{"compound": "RbRaAs", "space_group": "F-43m", "method": "r2SCAN meta-GGA", "bulk modulus [GPa]": 21}